First-principles data

* HgCd2Se3 [Cc]: r²SCAN with spin–orbit coupling (remark: The undoped crystal's own electrons and holes change the coefficient by 10 μV/K or more up to 10¹⁸ per cm³ at 600 K and up to 10¹⁹ at 900 K, and the second set's often at heavier doping and lower temperature too. Those values, of which some even have their sign reversed, hang on the gap, and on giving electrons and holes the same relaxation time. r2SCAN usually makes a gap too narrow. HSE06 gives these bands a gap of 0.81 eV) smallest eigenvalue of the σ/τ tensor at zero doping and 300 K 0.0010 ×10¹⁸ per Ω m s, smallest eigenvalue of the σ/τ tensor at zero doping and 600 K 0.097 ×10¹⁸ per Ω m s, smallest eigenvalue of the σ/τ tensor at zero doping and 900 K 0.53 ×10¹⁸ per Ω m s
* Ta2Ru3Sn2 [R3m]: DFT (r2SCAN) single-crystal elastic constant C11 359 GPa, single-crystal elastic constant C12 153 GPa, single-crystal elastic constant C13 140 GPa, single-crystal elastic constant C33 350 GPa, single-crystal elastic constant C44 95.9 GPa, single-crystal elastic constant C14 1.3 GPa
* BaMg3TiN4 [No. 8], free carriers (electrons): r²SCAN with spin–orbit coupling thermoelectric power (TEP) at 900 K with doping of 1e+18 per cubic centimetre -788 μV K⁻¹, thermoelectric power (TEP) at 900 K with doping of 1e+19 per cubic centimetre -589 μV K⁻¹, thermoelectric power (TEP) at 900 K with doping of 1e+20 per cubic centimetre -391 μV K⁻¹, thermoelectric power (TEP) at 900 K with doping of 1e+21 per cubic centimetre -197 μV K⁻¹
* BaGa2H2 [No. 164], free carriers (electrons): HSE06 with spin–orbit coupling thermoelectric power (TEP) at 600 K with doping of 1e+18 per cubic centimetre -27 μV K⁻¹, thermoelectric power (TEP) at 600 K with doping of 1e+19 per cubic centimetre -30 μV K⁻¹, thermoelectric power (TEP) at 600 K with doping of 1e+20 per cubic centimetre -54 μV K⁻¹, thermoelectric power (TEP) at 600 K with doping of 1e+21 per cubic centimetre -43 μV K⁻¹
* LiInRh4O8 [No. 216]: DFT (r2SCAN) phonon frequency ω of the mode with the highest Raman intensity 626 cm-1, percentage of the total Raman spectral area in the strongest line 43, Raman efficiency of the strongest peak 9700 ×10⁻⁹ per cm per sr, spectrally integrated Raman efficiency (all bands) 22000 ×10⁻⁹ per cm per sr, average electronic dielectric constant 7.26
* KLiSe [P4/nmm], at 300 K: DFT (r2SCAN) frequency at 50% cumulative lattice thermal conductivity for 100 nm grains 76 cm-1, frequency at 90% cumulative lattice thermal conductivity for 100 nm grains 126 cm-1
* Sn3S4 [No. 166]: r²SCAN+rVV10 (remark: has imaginary modes) maximum imaginary frequency in the phonon spectrum (given as negative) -49 cm-1, largest phonon frequency in the Brillouin zone 287 cm-1
* Ag2ZnSiTe4 [No. 121]: r²SCAN+rVV10 average second-order on-site IFC of Ag atoms 60 N/m, average second-order on-site IFC of Zn atoms 71 N/m, average second-order on-site IFC of Si atoms 166 N/m, average second-order on-site IFC of Te atoms 120 N/m
* TaI2Cl2 [No. 71]: r²SCAN and r²SCAN+rVV10 static dielectric constant ε0 7.4
* cesium silver bismuth bromide double perovskite: r²SCAN and r²SCAN+rVV10 (remark: has imaginary modes) static dielectric constant ε0 11.3
* Ca2LaAgTe4 [P2/m]: r²SCAN+rVV10 (remark: has imaginary modes; without LO-TO splitting) maximum zone-center phonon frequency (no LO-TO splitting) 208 cm-1
* stillwellite-type PrGeBO5 [No. 144]: DFT (r2SCAN) maximum TSM electromechanical coupling k² 1.4 %, maximum e31,f of a clamped film 0.44 C m⁻², highest figure of merit for piezoelectric energy harvesting 2.1 GPa
* SrAgSF [No. 129]: r²SCAN with spin–orbit coupling thermoelectric power of the undoped crystal at 900 K -504 μV K⁻¹
* Mg6CrN5 [P63/mcm]: DFT (r2SCAN) (remark: has imaginary modes; without LO-TO splitting) maximum zone-center phonon frequency (no LO-TO splitting) 905 cm-1
* tungsten aluminum boride MAB phase, valence-band holes: HSE06 with spin–orbit coupling thermoelectric power (TEP) at 600 K with doping of 1e+18 per cubic centimetre -24 μV K⁻¹, thermoelectric power (TEP) at 600 K with doping of 1e+19 per cubic centimetre -24 μV K⁻¹, thermoelectric power (TEP) at 600 K with doping of 1e+20 per cubic centimetre -24 μV K⁻¹, thermoelectric power (TEP) at 600 K with doping of 1e+21 per cubic centimetre -15 μV K⁻¹
* KPrTe4 [No. 125], temp. 300 K: r²SCAN+rVV10 median mean free path of heat-carrying phonons 19 nm, median heat-carrier speed 1.6 km/s, median lifetime of heat-carrying phonons 11 ps
* Sr7CaRh2O12 [No. 155]: DFT (r2SCAN) 1D u_rms(Sr) at 0 K 0.039 Å, 1D u_rms(Ca) at 0 K 0.045 Å, 1D u_rms(Rh) at 0 K 0.030 Å, 1D u_rms(O) at 0 K 0.058 Å
* LiNbO3-type PbZnO3 [No. 161], temp. 300 K: DFT (r2SCAN) frequency at 50% cumulative lattice thermal conductivity 48 cm-1, frequency at 90% cumulative lattice thermal conductivity 148 cm-1
* silver sodium nitrite [No. 43]: DFT (r2SCAN) (remark: signs depend on the cell's orientation) ionic contribution to the Pockels coefficient r23 2.82 pm/V, ionic contribution to the Pockels coefficient r13 0.89 pm/V, ionic contribution to the Pockels coefficient r42 -1.42 pm/V, ionic contribution to the Pockels coefficient r33 -0.30 pm/V, ionic contribution to the Pockels coefficient r51 -1.27 pm/V
* Ag3Bi3TiSe8 [No. 166]: r²SCAN+rVV10 (remark: without LO-TO splitting) maximum zone-center phonon frequency (no LO-TO splitting) 205 cm-1
* L12 Fe3Ga [Pm-3m]: DFT (r2SCAN) average second-order on-site IFC of Fe atoms 158 N/m, average second-order on-site IFC of Ga atoms 161 N/m
* MnZrSe4 [No. 12], temp. 600 K: r²SCAN+rVV10 median mean free path of heat-carrying phonons 19 nm, median heat-carrier speed 2.2 km/s, median lifetime of heat-carrying phonons 8.2 ps
* Ba2Mg2As2O [No. 194], temp. 300 K: r²SCAN+rVV10 frequency at 50% cumulative lattice thermal conductivity for 100 nm grains 66 cm-1, frequency at 90% cumulative lattice thermal conductivity for 100 nm grains 133 cm-1
* RbPt2S3 [R-3m], at 600 K: DFT (r2SCAN) median group velocity of heat-carrying phonons along the direction of lowest thermal conductivity 1.1 km/s, median phonon lifetime (heat-carrying modes, minimum-κ direction) 10 ps
* brownmillerite-type Sr2In2O5: DFT (r2SCAN) (remark: signs depend on the cell's orientation) d15 -7.7 pC/N, d24 -1.9 pC/N, d31 -8.1 pC/N, d32 -1.2 pC/N, d33 9.5 pC/N
* LiP [P21/c], electrons: r²SCAN with spin–orbit coupling (remark: The undoped crystal's own electrons and holes change the coefficient by 10 μV/K or more up to 10¹⁸ per cm³ at 900 K, and the second set's often at heavier doping and lower temperature too. Those values hang on the gap, and on giving electrons and holes the same relaxation time. r2SCAN usually makes a gap too narrow. HSE06 gives these bands a gap of 1.49 eV) thermoelectric power (TEP) at 600 K with doping of 1e+18 per cubic centimetre -546 μV K⁻¹, thermoelectric power (TEP) at 600 K with doping of 1e+19 per cubic centimetre -352 μV K⁻¹, thermoelectric power (TEP) at 600 K with doping of 1e+20 per cubic centimetre -183 μV K⁻¹, thermoelectric power (TEP) at 600 K with doping of 1e+21 per cubic centimetre -93 μV K⁻¹
* CaMgGe [No. 62], valence-band holes: r²SCAN with spin–orbit coupling (remark: The undoped crystal's own electrons and holes change the coefficient by 10 μV/K or more up to 10¹⁸ per cm³ at 300 K, up to 10¹⁹ at 600 K and up to 10²⁰ at 900 K, and the second set's often at heavier doping and lower temperature too. Those values, of which some even have their sign reversed, hang on the gap, and on giving electrons and holes the same relaxation time. r2SCAN usually makes a gap too narrow. HSE06 gives these bands a gap of 0.27 eV) thermoelectric power (TEP) at 600 K with doping of 1e+18 per cubic centimetre 3 μV K⁻¹, thermoelectric power (TEP) at 600 K with doping of 1e+19 per cubic centimetre 117 μV K⁻¹, thermoelectric power (TEP) at 600 K with doping of 1e+20 per cubic centimetre 147 μV K⁻¹, thermoelectric power (TEP) at 600 K with doping of 1e+21 per cubic centimetre 67 μV K⁻¹
* copper gallium telluride [No. 156], free carriers (electrons): r²SCAN with spin–orbit coupling (remark: The undoped crystal's own electrons and holes change the coefficient by 10 μV/K or more up to 10²⁰ per cm³ at 300 K, up to 10²¹ at 600 K and up to 10²¹ at 900 K, and the second set's often at heavier doping and lower temperature too. Those values hang on the overlap, and on giving electrons and holes the same relaxation time. r2SCAN can close a real gap) thermoelectric power (TEP) at 600 K with doping of 1e+18 per cubic centimetre -72 μV K⁻¹, thermoelectric power (TEP) at 600 K with doping of 1e+19 per cubic centimetre -73 μV K⁻¹, thermoelectric power (TEP) at 600 K with doping of 1e+20 per cubic centimetre -82 μV K⁻¹, thermoelectric power (TEP) at 600 K with doping of 1e+21 per cubic centimetre -88 μV K⁻¹
* gallium fluoride [No. 63], temp. 600 K: DFT (r2SCAN) phonon thermal conductivity (κph) 3.0 W/m·K, lattice thermal conductivity without isotope scattering 3.0 W/m·K, κL at 100 nm grain size 2.7 W/m·K, phononic thermal diffusivity 1.0 mm²/s, isochoric heat capacity Cv 2.90 MJ/(m³ K), heat-capacity-weighted phonon–phonon linewidth in per cent of frequency 5.1
* calcium peroxide [No. 33]: DFT (r2SCAN) √⟨u_a²⟩ of Ca at 298 K 0.074 Å, Ca rms displacement from equilibrium along b, ⟨u_b²⟩^(1/2), at 298 K 0.076 Å, root-mean-square displacement of calcium along the c axis at 298 K 0.083 Å, √⟨u_a²⟩ of O at 298 K 0.091 Å, O rms displacement from equilibrium along b, ⟨u_b²⟩^(1/2), at 298 K 0.089 Å, root-mean-square displacement of oxygen along the c axis at 298 K 0.088 Å
* Sr3Ga2P4 [No. 15], free carriers (electrons): r²SCAN with spin–orbit coupling thermoelectric power (TEP) at 300 K with doping of 1e+18 per cubic centimetre -495 μV K⁻¹, thermoelectric power (TEP) at 300 K with doping of 1e+19 per cubic centimetre -304 μV K⁻¹, thermoelectric power (TEP) at 300 K with doping of 1e+20 per cubic centimetre -161 μV K⁻¹, thermoelectric power (TEP) at 300 K with doping of 1e+21 per cubic centimetre -76 μV K⁻¹
* TaRu3 [P-6m2]: PBEsol with spin–orbit coupling critical temperature Tc (Coulomb pseudopotential μ* = 0.10) 5.5 K, critical temperature Tc (Coulomb pseudopotential μ* = 0.16) 2.7 K